NbBeB (P6₃/mmc, #194) by r2SCAN => ΔHf -0.7 eV per atom
NiAs-type FeN by r2SCAN => ΔHf 0.0 eV per atom